compound	system	method	remark	mean differential reaction energy over the range from zero to this coverage [eV]
mixed Cl/F-terminated Si(100)-(2×1), made from the one-Cl-per-dimer-atom surface by replacing 0.8 Cl per nm² with F	reaction Cl(surface) + HF(g) → F(surface) + HCl(g), simulation cell with a 1.18 nm² cross-section parallel to the surface	(RPA+rSE)@PBEsol//r²SCAN+rVV10	r2SCAN+rVV10 missed its lab check on metals	-0.24
copper (100) surface, bare before adsorption, with 7.9 × 10¹⁴ Br atoms/cm² adsorbed	reaction HBr(g) → Br(surface) + 1/2 H2(g), simulation cell with a 1.01 nm² cross-section parallel to the surface	rev-vdW-DF2//r²SCAN+rVV10	r2SCAN+rVV10 missed its lab check	-1.39